{"compound": "orthorhombic perovskite PrInO₃", "system": "at 300 K", "method": "DFT (r2SCAN)", "frequency below which heat is carried in 100 nm grains (50%) [cm-1]": 67, "frequency below which heat is carried in 100 nm grains (90%) [cm-1]": 319}